DFT results

| compound | space group | system | functional | remark | result |
|---|---|---|---|---|---|
| CH3 adsorbed on Hf/N-terminated HfN(100) | - | - | r2SCAN+rVV10//rev-vdW-DF2 | the same calculation in rev-vdW-DF2 missed its lab check; the program warned about an electronic state | adsorption energy (negative if bound) -2.57 eV; formation energy (against CH4(g) and H2(g)) -0.22 eV |
| adsorbate-free W(110) against non-crystalline Si3N4 with 4.3 NH2 and 4.3 NH per square nanometre | - | initial uptake of bis(ethylbenzene)molybdenum after the inhibitor acetic acid (100 Pa; a layer with a one-molecule gap in each cell wherever it stays), p_precursor = 10 Pa | transition-state theory on optB88-vdW//r2SCAN+rVV10 (no better than guessing on published processes) | r2SCAN+rVV10 missed its lab check on sticking probabilities; first steps on ideal surfaces, not a film's selectivity; one patch of a glass that a learned potential made; the limits are for a further step that takes 1 s or no time; the slab has a lower form; this approach missed its lab check on selectivity; uptake on Si3N4 is rough; uptake on W(110) is rough | lower limit of log10 of the uptake rate on W(110) over that on Si3N4 (150 °C) -21.3; upper limit of log10 of the uptake rate on W(110) over that on Si3N4 (150 °C) -7.5 |
| Si | Fd-3m | ordered alloy with Sn on 1 of 16 Si sites, neutral Si15Sn cell of symmetry F-43m, in shear on (111) along [11-2], other stresses relaxed | HSE06 on r2SCAN geometries | on a coarse k-mesh that may miss the band edges | band gap (from the highest filled to the lowest empty level, so zero if the guest adds carriers, at r2SCAN's highest stress) 0.00 eV |
| gas-phase reaction B(OtBu)3 + H2S → B(OtBu)2(SH) + tBuOH | - | - | transition-state theory on CCSD(T)//PBE0-D3(BJ) | not checked against measurements; the barrier from the reactants' complex may be much higher | log10 of the rate per molecule in s⁻¹ under 100 Pa of the co-reactant (200 °C) -11.7; log10 of the rate per molecule in s⁻¹ under 100 Pa of the co-reactant (300 °C) -9.3; log10 of the rate per molecule in s⁻¹ under 100 Pa of the co-reactant (400 °C) -7.5 |
| gaseous B(OEt)2⁻ | - | singlet, anion of: diethoxoboron | ωB97X-D3(BJ) | - | Hirshfeld charge on the B atom -0.28 e; Hirshfeld charge on each ethoxo ligand -0.36 e |
| thermal ALD of Ir on Ir(111) from Ir(CH2CHCH2)3, then O2, then NH3 | - | doses: 10 Pa for 2 s then 100 Pa for 10 s then 100 Pa for 10 s, with 5 s purges | a mean-field microkinetic model on r2SCAN+rVV10//rev-vdW-DF2 (worse than guessing on published processes) | this model missed its lab check; the precursor already loosens a ligand as it lands; the model has no sink for the precursor's carbon, so any that stays limits growth; no growth of Ir, with solid C favoured; that may be false, as this functional puts deposition too far uphill; not yet steady | net Ir growth per cycle (100 °C) 0.015 atoms/nm² |
| gaseous POBr2 | - | name: dibromooxophosphorus | ωB97M-V without VV10//ωB97X-D3(BJ) | - | dipole moment 2.12 D |
| gas-phase ligand exchange via proton transfer TaF5 + (CH3)3CNH2 → Ta((CH3)3CNH)F4 + HF | - | - | transition-state theory with Eckart tunneling on ωB97M-V//ωB97X-D3(BJ) | this method missed its lab check on rates; the pair may be trapped as a complex | log10 of the reaction probability per collision (100 °C, high-pressure limit) -10.5; log10 of the reaction probability per collision (200 °C, high-pressure limit) -9.3; log10 of the reaction probability per collision (300 °C, high-pressure limit) -8.5; log10 of the reaction probability per collision (400 °C, high-pressure limit) -7.9 |
| reaction Co(tmeda)Cl* → Co(tmeda)* + Cl* on Co/Si-terminated CoSi(100) | - | tmeda: tetramethylethylenediamine | harmonic transition-state theory on optB88-vdW//rev-vdW-DF2 | the same calculation in rev-vdW-DF2 missed its lab check on barriers | log10 of the forward rate constant in s⁻¹ (200 °C) 8.9; log10 of the forward rate constant in s⁻¹ (300 °C) 9.9; log10 of the forward rate constant in s⁻¹ (400 °C) 10.6; log10 of the backward rate constant in s⁻¹ (300 °C, per site at unit coverages) 13.1 |
| intermediate complex in the ligand exchange HfF4 + Al(CH3)3 → Hf(CH3)F3 + Al(CH3)2F in the gas phase | - | singlet state, after bond formation but before bond cleavage | ωB97X-D3(BJ) | - | entropy at 298 K and 1 bar relative to the separated reactants -168.7 J/(mol K); total Hirshfeld charge on the first reactant's atoms -0.09 e |
| CH4 on unpassivated, bare Co(0001) | - | intact molecule, surface coverage 1.19 nm^-2 | vdW-DF2 | the same calculation in r2SCAN+rVV10 missed its lab check | adsorption energy (negative if bound) -0.12 eV |
| gas-phase DEA reaction CCl2BrI + e⁻ → CClBrI⁻ + Cl | - | - | CCSD(T)//ωB97X-D3(BJ) | not checked against measurements | thermochemical threshold energy at 0 K 0.53 eV |
| amorphous oxide with a metal composition of In:Ga:Zn = 2:1:1 | - | O atom (bonded to 2 In and 2 Zn; 2.88 Å from the defect) at an O vacancy holding one H (charge -1; as H on metal; the missing O was bonded to 2 In and 1 Ga; nearest metals In at 1.9 Å, Ga at 2.1 Å, In at 2.3 Å, Zn at 2.7 Å and Zn at 3.2 Å) | HSE06 on r2SCAN geometries | such values missed their lab check; a learned potential made the glass; it may ionize in a larger cell; metals trap two of the electrons, and in HSE06 such forms are almost never as stable as charge +1 | quadrupole coupling C_Q of ¹⁷O 2.04 MHz |
| encounter complex in the gas-phase protolytic reaction of SiH2Cl2 with HN(CH3)2 yielding SiH2ClN(CH3)2 and HCl | - | multiplicity = 1 | ωB97X-D3(BJ) | - | entropy at 298 K and 1 bar relative to the separated reactants -159.5 J/(mol K); total Hirshfeld charge on the first reactant's atoms -0.26 e |
| [In(H2PO4)(H2O)5]2+ in water | - | octahedral, singlet, ligand bound by 1 phosphoryl O, protonated at phosphoryl O ×2; ligand, in any protonation state: phosphate | ωB97M-V/SMD//B3LYP-D4 with no outer waters | - | Wiberg bond order from In to the ligand's phosphoryl O 0.42; lowest Wiberg bond order from In to water 0.31; highest Wiberg bond order from In to water 0.33 |
| gas-phase oxidative addition MoCp(CO)(NO) + Si2H6 → Mo(SiH3)2Cp(CO)(NO) | - | - | ωB97X-D3(BJ) | - | Si-Si distance (reacting bond in the second reactant) 2.33 Å; Si-Si Mayer bond order (reacting bond in the second reactant) 0.95; Hirshfeld charge on the Si at the reaction site in the second reactant 0.2 e |